{"compound": "wurtzite aluminum nitride", "space_group": "P63mc", "system": "Zr replacing Al paired with B replacing Al (ZrAl–BAl), charge -1, spin 1, about Cs symmetry, nucleus: N with 4 Al at 1.87 to 1.91 Å, 3.74 Å from the atom with the most spin, mean of 2 alike", "method": "DD-PBE0 on HSE06 geometries", "remark": "sensitive to the k-mesh", "isotropic hyperfine parameter A_iso of ¹⁴N [MHz]": 10.5, "dipolar hyperfine coupling T of ¹⁴N (A∥ = A_iso + 2T) [MHz]": 0.74, "¹⁴N nuclear quadrupole coupling constant [MHz]": 0.29, "∫(ρ↑ − ρ↓) dV over the atom's Voronoi cell [electrons]": 0.045}